DFT results

Calculations on vacancy-mediated migration of Ru in Ag (silver) (space group Fm3̄m) (substitutional on the Ag site, paired with V_Ag) with RPBE on r2SCAN geometries yield a μ(Ru) in the lowest-energy state of 1.31 μ_B.